DFT results

formula & system & theory & remark & IR band intensity per simulation cell (electric field along the surface normal) [km/mol] \\
\hline
hydroxylated (101) face of α-cristobalite SiO2 with 4.9 OH nm⁻² present as single silanols & band of the torsion of OH bonded to Si (mixed with the bend of SiH bonded to two N and O; the lower in wavenumber of 2 such; one mode per cell) at the reacting site after the step Hf-O-H* + SiH(NMe2)3 → Hf-O-SiH(NMe2)2* + HNMe2 (earlier: HfCl4 binds at O-H and loses Cl as HCl, then H2O replaces the grafted group's Cl with OH, releasing HCl (three times)), simulation cell of 1.6 nm² & r²SCAN+rVV10 & not checked against measurements; the product may have lower forms & 0.0 \\